DFT results

Compound  Space group  Case  Theory  Result
CuGe2O5  Pmma  -  r²SCAN  ρ_calc 4.59 g/cm3; signed distance to the hull of all other phases (positive above) 70 meV atom⁻¹; atomisation energy per atom 4.72 eV/atom
V8ReGe  P2/m  (112) surface  GGA-PBEsol  work function Φ 4.72 eV